Simulation summary

* CrVF6Cl2 in Fm-3m: PET-OMat-S (machine-learned potential) (remark: without LO-TO splitting) ω_max(Γ) 484 cm-1
* rhombohedral NiAgAsBr in R3m, at a pressure of 4.5 GPa: PBE relative volume variation -6.670 %